DFT results

As substituting for Si at the (112)[1-10] symmetric tilt grain boundary in C11b MoSi2, substituting on the most open Si site, one solute atom per 0.82 nm² by r2SCAN (remark: not checked against measurements) => solute binding energy relative to a substitutional site in bulk MoSi2, negative if bound -0.37 eV
Cu on the Mo site at the coincidence interface between tetragonal MoSi2(110) and Ti-terminated TiN(111), most open Mo site substituted (one solute per 0.71 nm²), 4:9 commensurate cells, misorientation 0.1°, TiN strains 0.9% and 0.6% by r2SCAN (remark: not checked against measurements; an idealized interface, with no sites tried inside the TiN) => solute binding energy relative to a substitutional site in bulk MoSi2, negative if bound -2.33 eV
Cl substituting for Si at the coincidence interface of tetragonal MoSi2(110) with Ta-terminated WC-type TaN(0001), one solute atom per 0.71 nm², matched at 4:9 surface cells, rotated by 0.1°, TaN strained by 2.8% and 2.5% by r2SCAN (remark: not checked against measurements; an idealized interface, with no sites tried inside the TaN) => segregation energy at the most stable site, relative to a substitutional site in bulk MoSi2 (negative = favorable segregation) -1.44 eV
Sb substituting for Si at the coincidence interface of tetragonal MoSi2(110) with Si-terminated 3C-SiC(111), area per solute 0.71 nm², supercell with 4:9 surface cells, rotation angle 0.1°, in-plane strains in SiC of -2% and -2.3% by PBEsol (remark: not checked against measurements; an idealized interface, with no sites tried inside the SiC) => segregation energy at the most stable site, relative to a substitutional site in bulk MoSi2 (negative = favorable segregation) -1.03 eV
S substituting for Si at the metastable form of the coincidence interface of tetragonal MoSi2(110) with O-terminated α-quartz SiO2(0001), Si-site substitutional solute 0.2 Å off the interface plane, 1 solute per 1.59 nm², 9:7 surface-cell ratio, 19° in-plane rotation, SiO2 under 4.4% and 4% strain by r2SCAN (remark: not checked against measurements; an idealized interface, with no sites tried inside the SiO2; the partner has distorted; the clean interface may be only metastable; the host has moments that may be an artifact; the solute relaxes over 1 Å off that site) => solute binding energy relative to a substitutional site in bulk MoSi2, negative if bound -2.33 eV
Sb substituting for Si at the coincidence interface of tetragonal MoSi2(110) with β-Si3N4(0001), Si-site substitutional solute 1.0 Å off the interface plane, 1 solute per 0.53 nm², 3:1 surface-cell ratio, 29.9° in-plane rotation, Si3N4 under 3.1% and 2.8% strain by r2SCAN (remark: not checked against measurements; an idealized interface, with no sites tried inside the Si3N4) => solute binding energy relative to a substitutional site in bulk MoSi2, negative if bound -0.65 eV
Cl substituting for Si at the coincidence interface of tetragonal MoSi2(110) with Ti(0001), Si-site substitution 0.3 Å from the interfacial plane, one impurity atom per 0.71 nm², supercell of 4:9 surface unit cells, 0.1° in-plane rotation, 2.8% and 2.5% strain applied to Ti by r2SCAN (remark: not checked against measurements; an idealized interface, with no sites tried inside the Ti; a lower structure may exist; a lower, rearranged form isn't counted) => solute binding energy relative to a substitutional site in bulk MoSi2, negative if bound -1.65 eV
S substituting for Mo at the coincidence interface of tetragonal MoSi2(110) with two sheets of graphene, substituting for Mo 0.4 Å from the interface plane, one solute atom per 0.71 nm², matched at 4:13 surface cells, rotated by 13.9°, graphene strained by 2.1% and 1.8% by r2SCAN+rVV10 (remark: not checked against measurements; an idealized interface, with no sites tried inside the graphene; the solute relaxes over 1 Å off that site) => solute binding energy relative to a substitutional site in bulk MoSi2, negative if bound -4.79 eV